Calculations on an O atom (bonded to 2 Ga and 2 Zn; to 1 Ga and 2 Zn without the defect; 2.74 Å from the defect) at an O vacancy with one H 2.5 Å away (charge -1; as H on metal; the missing O was bonded to 1 Ga and 2 Zn; the metals nearest to the vacant site are Zn at 1.3 Å, Ga at 1.7 Å, Ga at 2.8 Å, Zn at 2.9 Å and Zn at 3.4 Å) in amorphous oxide with a metal composition of In:Ga:Zn = 1:3:6 with r2SCAN (remark: not checked against measurements; a learned potential made the glass; metals trap two of the electrons, and in HSE06 such forms are almost never as stable as charge +1; without the cell's charged background, about 0.2 eV higher per unit of positive charge; with the core hole its sign may differ) yield an O 1s XPS binding energy shift (initial-state approximation) referenced to the mean of all O sites in the defect-free film of -0.10 eV and an initial-state O 1s core-level binding energy shift relative to the same atom in the defect-free structure of 0.34 eV.
With ωB97M-V with measured sublimation enthalpies, we obtain for the reaction Cu(hfac)2(g) + 4 H2O(g) → Cu(s) + Hhfac(g) + 3 CO2(g) + C2H2(g) + 6 HF(g) (Hhfac: hexafluoroacetylacetone (enol), hfac: hexafluoroacetylacetonate) (remark: this method missed its lab check) a ΔrH(298 K) of -0.31 eV.
With HSE06, we obtain for a defect pair of a substitutional tungsten impurity at the hafnium site and a substitutional silicon impurity at the hafnium site (W(Hf)–Si(Hf)) in monoclinic HfO₂ (total spin moment of 1 μB in the -1 charge state and 2 μB in the -2 charge state, with a metastable structure in the -2 charge state) (remark: may be a broken-symmetry spin state; such barriers missed their lab check, and real ones can be far lower) a classical electron-capture energy barrier from the crossing of the configuration-coordinate curves, initial charge -1 of 0.03 eV and a Marcus-theory energy barrier to electron capture, initial charge -1 of 0.04 eV.
With r2SCAN, we obtain for an O atom (bonded to 4 In at 2.10 to 2.37 Å) in amorphous InGaO_x (In/Ga = 3/1) (quenched, defect-free, sample ID 5) (remark: such values missed their lab check; a learned potential made the glass) a ¹⁷O quadrupole coupling constant (C_Q) of 2.62 MHz and a ηQ of 0.52.